Simulation summary

Fm-3m HoAs(100) on F-43m GaAs(100)
functional: r2SCAN+rVV10 with HSE06 band edges
remark: this method failed a lab check: a barrier's change between two metals on one substrate; 4f levels left out
n-type barrier height: 1.28 eV
p-type barrier height: 0.03 eV

AlGaN<sub>2</sub>(000-1) with a Pd<sub>2</sub>B overlayer
functional: r2SCAN with HSE06 band edges
remark: this method failed its lab check
n-type barrier height: 2.37 eV
p-type barrier height: 1.81 eV

P4/mbm Nb3B2(100) on F-43m ZnTe(110)
functional: r2SCAN+rVV10 with HSE06 band edges
remark: this method failed a lab check: a barrier's change between two metals on one substrate
n-type barrier height: 0.79 eV
p-type barrier height: 1.25 eV

SiGe(110) with a Pd<sub>2</sub>Ga overlayer
functional: r2SCAN with HSE06 band edges
remark: this method failed its lab check
n-type barrier height: 0.78 eV
p-type barrier height: 0.26 eV